Computed values

crystal & symmetry & functional & calculated energy band gap [eV] \\
\hline
tetragonal Al₄CuPd₃La₂ & P4̄m2, #115 & DFT (PBEsol) & 0.00 \\